{"compound": "LiYPt2", "space_group": "Fm-3m", "method": "DFT (r2SCAN)", "calculated density [g/cm^3]": 11.29, "cohesive energy [eV atom⁻¹]": 5.20, "density of states at the Fermi energy [per eV per atom]": 0.269}